AlMe2Cl adsorbed on hydroxylated monoclinic ZrO2(001), with 7.5 bridging OH per nm², coverage 0.93 × 10¹⁴ cm⁻², molecular state by rev-vdW-DF2//r2SCAN+rVV10 (remark: not checked against measurements; counts from the monomer, though the vapour can be largely dimers) => E_ad (negative values indicate attraction to the surface) -1.88 eV
bare (110) face of RuAl, reacted WF6 (split into F4W (on Al and Ru) and 2 × F (on Al and Ru)), adsorption density 1.00 nm⁻² by r2SCAN on r2SCAN+rVV10 geometries (remark: other products may be lower) => work function of the adsorbate-covered surface 5.21 eV
alpha-Al2O3, Al-site vacancy, charge 0, spin 3/2, about C3 symmetry, nucleus: Al with 6 O at 1.84 to 1.99 Å, 1.87 Å from the atom with the most spin, mean of 3 alike by DD-PBE0 on HSE06 geometries (remark: the ground state is unsure; the isotropic part lacks core polarization) => isotropic component of the aluminum-27 hyperfine interaction -6.79 MHz, ²⁷Al anisotropic hyperfine constant b (A∥ = a + 2b) 0.44 MHz
amorphous In-Ga-Zn oxide (In:Ga:Zn = 2:3:1), O atom (bonded to 2 In, 1 Ga and 1 Zn; 2.92 Å from the defect) at interstitial H (charge -1; as a hydroxyl; nearest metals Zn at 2.4 Å, In at 2.5 Å, In at 2.5 Å, In at 2.6 Å and In at 2.9 Å) by LAK on r2SCAN geometries (remark: such values missed their lab check; a learned potential made the glass; metals trap two of the electrons, and in HSE06 such forms are almost never as stable as charge +1; includes a lasting rearrangement of the glass) => ¹⁷O quadrupolar coupling constant C_Q 1.68 MHz